First-principles data

* InF3 (01-12) surface, ligand transfer F* + AlCl(CH3)2 → Cl* + AlF(CH3)2, which hands Cl to a top In atom (originally bonded to 6 F; already with 2 Cl in place of as many F), 1.17 nm² cell: rev-vdW-DF2//r2SCAN+rVV10 (remark: not checked against measurements; the ligand ends on another atom) overall reaction energy, separated reactants to separated products -0.30 eV
* reaction Al(EtCp)(CH3)2* → Al(CH3)2* + (EtCp)* on Al-terminated NiAl(100): r2SCAN+rVV10//rev-vdW-DF2 (remark: this method puts whole depositions too far uphill; an adsorbate's ring lies on the surface, and has nearly left its metal) reaction energy at infinite separation of the adsorbed species -0.74 eV
* a-Si2N2O, reaction Si-N + CH3OH → Si-OCH3 + H-N of one molecule with one Si-N bond, lowest found in a search over such bonds: r2SCAN+rVV10 (remark: this method missed its lab check on reaction energies; a learned potential made the glass; the attacked bond doesn't fully break) overall reaction energy from the free gas molecule and guest-free glass to the product (negative if downhill) -0.87 eV
* amorphous SiO2 with one OH group to six Si (modelled as Si36O75H6), reaction Si-O + HBr → Si-Br + H-O of one molecule with one Si-O bond, at one 1.61 Å bond picked for a low product, with the attacked Si bonded to 4 O, and the leaving O to 2 Si at an angle of 141° to the bond: r2SCAN on r2SCAN+rVV10 geometries (remark: the same calculation in r2SCAN+rVV10 missed its lab check on reaction energies; the glass is a bond-switching model) overall reaction energy from the free gas molecule and guest-free glass to the product (negative if downhill) 0.20 eV
* amorphous hydrogenated silicon carbide (a-SiC:H) containing 42 at.% hydrogen (Si40C44H60 model), reaction Si-C + HCl → Si-Cl + H-C of one molecule with one Si-C bond, at one 1.92 Å bond picked as typical, with the attacked Si bonded to 4 C, and the leaving C to 2 H and 2 Si at angles of 103°, 109° and 120° to the bond: rev-vdW-DF2 on r2SCAN+rVV10 geometries (remark: the same calculation in r2SCAN+rVV10 missed its lab check on reaction energies; the glass is a bond-switching model) overall reaction energy from the free gas molecule and guest-free glass to the product (negative if downhill) 1.68 eV
* amorphous Zn2SiO4, reaction Si-O + HCl → Si-Cl + H-O of one molecule with one Si-O bond, at one 1.65 Å bond picked for a low transition state, with the attacked Si bonded to 4 O, and the leaving O to 1 Si and 3 Zn at angles of 89°, 121° and 123° to the bond: r2SCAN+rVV10 (remark: this method missed its lab check on reaction energies; a learned potential made the glass; other bonds change too; the search is unsure in glasses with a metal; the molecule splits at another bond first; the attacked bond doesn't fully break) overall reaction energy from the free gas molecule and guest-free glass to the product (negative if downhill) 0.67 eV
* (2×1) Si0.5Ge0.5(100) with one fluorine atom chemisorbed on each atom of the surface dimers, etch step (*Si)GeF3 + *Ge-F → *Si + *Ge + GeF4(g) (GeF4 leaving, with a neighbour's F; once the site has reacted with 2 F2), at the Ge that starts bonded to F at 1.70, F at 1.76, F at 1.76, F at 2.27 and Si at 2.37 Å, whose 2.37 Å bond breaks, 1.22 nm² cell: r2SCAN+rVV10 (remark: not checked against measurements; may include the relief of strain in an etched pit; one random arrangement of the alloy) reaction energy with the products still on the surface, before desorption 1.23 eV
* surface reaction CH3CNC(CH)CH2* → CH2C(CH)N* + CH3C* on θ-phase CuAl2(101) (Al/Cu termination): r2SCAN+rVV10//rev-vdW-DF2 (remark: not checked against measurements) reaction energy at infinite separation of the adsorbed species -0.64 eV
* SiHCl3* → SiHCl2* + Cl* on a CoSi(100) slab (Co/Si-terminated) with a preadsorbed Cp coverage of 1.9 nm⁻², 1.56 nm² cell: rev-vdW-DF2 (remark: not checked against measurements) reaction energy at infinite separation of the adsorbed species -1.34 eV
* amorphous SiO2 with 4.1 OH per nm², reaction O-H* + O-SnI3* → (O)2SnI2* + HI (later ligand exchange; following O-H* + SnI4 → O-SnI3* + HI; the grafted Sn is bonded to one O of the surface), 1.45 nm² cell: HSE06-D3(BJ)//r2SCAN+rVV10 with a CCSD(T) cluster correction (remark: not checked against measurements; one patch of a glass that a learned potential made) E(separated products) − E(initial state) 1.48 eV, ΔE_r to the adsorbed state, before desorption 1.04 eV, E_des of the gas-phase product 0.44 eV
* 5-coordinated surface site of ScF3 (100), ligand transfer F* + HBr → Br* + HF, which hands Br to a top Sc atom (originally bonded to 5 F), 1.62 nm² cell: RPBE//r2SCAN+rVV10 (remark: not checked against measurements) overall reaction energy, separated reactants to separated products 0.28 eV, reaction energy from the separated reactants to the adsorbed products, before desorption 0.37 eV, desorption energy of the volatile product -0.09 eV
* Si(100)-(2×1), with one H on each dimer atom, etch step (*Si)2(*SiH)SiBr + Br2(g) → (*Si)2SiBr2 + *SiHBr (Br2 breaking the Si-Si dimer bond), 1.18 nm² cell: RPBE//r2SCAN+rVV10 (remark: not checked against measurements; the molecule's second half may instead land elsewhere or escape) reaction energy from separated reactants to product -1.16 eV
* Ge(001)-(2×1) with all other surface sites capped by H, reaction CH2CH(CH3)2* → H* + CH2C(CH3)2(g) (β-hydride elimination; the group's β H atom goes to the Ge atom that bore the alkyl) at the two atoms of one dimer (Ge-CH2CH(CH3)2 and Ge-H), 2.56 nm² cell: HSE06-D3(BJ)//r2SCAN+rVV10 (remark: not checked against measurements) ΔE to the non-interacting products (reaction energy) 1.53 eV, reaction energy ΔE before by-product desorption, products adsorbed 1.19 eV, desorption energy of the gas-phase product 0.34 eV
* cyclo[C(CH2)CHCHCHCH]* → cyclo[C(CH)CHCHCHCH]* + H* on Rh(100): RPBE//rev-vdW-DF2 (remark: not checked against measurements) reaction energy at infinite separation of the adsorbed species 0.46 eV
* the reaction CH3CH2CH2* → CH3CH2CH* + H* on Si/Ti-terminated Ti5Si3(0001): r2SCAN+rVV10//rev-vdW-DF2 (remark: not checked against measurements; run without spin, with rev-vdW-DF2's change with spin added; the program warned about an electronic state) reaction energy at infinite separation of the adsorbed species -0.77 eV
* uncovered Ir(111) surface, reaction WCl4* → WCl3* + Cl* (further dissociation; following WCl5 → WCl4* + Cl*; the grafted W is bonded to four Ir of the surface), 1.02 nm² cell: rev-vdW-DF2//r2SCAN+rVV10 (remark: not checked against measurements) reaction energy -0.09 eV, reaction energy for forming the product at the most favorable site found -0.14 eV
* hydroxylated α-Al2O3 substrate, (0001) face, bridging OH site density 15.3 nm⁻², reaction O-H* + O-SiH2(NHtBu)* → (O)2SiH2* + tBuNH2 (later ligand exchange; following O-H* + SiH2(NHtBu)2 → O-SiH2(NHtBu)* + tBuNH2; the grafted Si is bonded to one O of the surface), 1.37 nm² cell: HSE06-D3(BJ)//r2SCAN+rVV10 (remark: not checked against measurements) ΔE_rxn (separated products, best site found) 0.48 eV
* dissociative step Si2H6* → 2 SiH3* on the Si-terminated NiSi2(111) slab precovered to 9.5 Cl nm⁻², 1.15 nm² cell: RPBE//rev-vdW-DF2 (remark: not checked against measurements; the surface itself rearranges; the layer rearranges into a higher form than its reference, and a lower one may exist) reaction energy at infinite separation of the adsorbed species 2.65 eV
* reaction ZrF4* + H* -> ZrF3* + HF* on silicon-terminated ZrSi2(021) (axis order c < a < b): RPBE//rev-vdW-DF2 (remark: this method puts whole depositions too far uphill) reaction energy at infinite separation of the adsorbed species 1.15 eV
* hydroxylated monoclinic HfO2(-111), with 2.3 terminal OH and 2.3 bridging OH per nm², reaction O-H* + BCl3 → O-BCl2* + HCl (first ligand exchange), 1.31 nm² cell: RPBE//r2SCAN+rVV10 (remark: not checked against measurements) overall reaction energy ΔE (isolated reactants → isolated products) -0.54 eV, reaction energy from separated reactants to separated products at the most favorable site found -1.02 eV, reaction energy from isolated reactants to adsorbed products (before desorption) -0.58 eV, E_des of the gas-phase product 0.04 eV
* SiH2(a) → SiH(a) + H(a) on the Pt(111) facet: r2SCAN+rVV10//rev-vdW-DF2 (remark: not checked against measurements) reaction energy at infinite separation of the adsorbed species -1.11 eV
* reaction NiCp(NO)* → Ni(NO)* + (Cp)* on Al-terminated Ni2Al3(10-11): r2SCAN+rVV10//rev-vdW-DF2 (remark: this method puts whole depositions too far uphill; a ligand is bound by another atom than usual) reaction energy at infinite separation of the adsorbed species -0.41 eV
* the reaction Si3H8* → SiH3SiH2* + SiH3* on Ni/Si-terminated NiSi(111) precovered with 1.9 (Cp) per nm², 1.54 nm² cell: rev-vdW-DF2 (remark: not checked against measurements) reaction energy at infinite separation of the adsorbed species -1.52 eV
* reaction CHCHC* → CHC* + CH* on Ni-terminated δ-Ni2Si(100) (axes b < a < c) precovered with 15.3 Si per nm², 1.05 nm² cell: optB88-vdW//rev-vdW-DF2 (remark: not checked against measurements) reaction energy at infinite separation of the adsorbed species -0.24 eV